DFT results

compound	case	functional	remark	ΔE_B(O 1s, initial state) with respect to the pristine-film O average [eV]	initial-state O 1s core-level shift (CLS) from the same atom's binding energy in the pristine structure [eV]
low-density amorphous structure of InGaZnO₄ at 5.24 grams per cubic centimetre	O atom (neighbours Zn at 2.04 Å (which has 4 O), Zn at 2.05 Å (4 O), Zn at 2.13 Å (4 O), In at 2.16 Å (5 O); 3.33 Å from the defect) at an O vacancy holding one H (charge +1; as H on metal; the missing O was bonded to 2 Ga and 1 Zn; nearest metals Ga at 1.9 Å, Zn at 2.7 Å, Ga at 3.1 Å, Zn at 3.2 Å and Ga at 3.3 Å)	r2SCAN	not checked against measurements; a learned potential made the glass; without the cell's charged background, about 0.2 eV higher per unit of positive charge; with the core hole its sign may differ	0.68	0.16